Simulation summary

MACE-MPA-0 (machine-learned potential) run on TaCo (Pm3̄m) (remark: not the ground state) finished: volume = 14.3 Å3/atom
PET-OMat-S+D3(BJ) (machine-learned potential) run on Cd₄Hg₂STe₅ (P3m1) finished: lowest zone-center optical phonon frequency (negative if imaginary) = 11.63 cm⁻¹